Au2Pd (C2/m, No. 12); r²SCAN; minimum distance from Pd to its nearest neighbors 2.830 Å; longest Pd bond length in the first coordination shell 2.900 Å
Co3Ni4Pd (C2/m, No. 12); PBEsol; minimum distance from Pd to its nearest neighbors 2.519 Å; longest Pd bond length in the first coordination shell 2.557 Å
Au2Pd6Re (C2/m, No. 12); r²SCAN; minimum distance from Pd to its nearest neighbors 2.705 Å; longest Pd bond length in the first coordination shell 2.936 Å
Fe2Pd5 (C2/c); PBEsol; minimum distance from Pd to its nearest neighbors 2.604 Å; longest Pd bond length in the first coordination shell 2.923 Å